formula & symmetry & case & theory & remark & formation energy from the elements [eV atom⁻¹] \\
\hline
ScAg$_{2}$ & I4/mmm, tetragonal & - & GGA-PBE & - & -0.31 \\
AlGaZnO4 & Imma & - & r²SCAN & - & -2.45 \\
scandium orthotantalate & I4$_{1}$md, tetragonal & - & SCAN & doubtful: it includes the strain energy of another functional's geometry & -3.49 \\
1T-TiSe2 & P-3m1 & sheet, 1 layer & PBE+D3(BJ) & - & -1.00 \\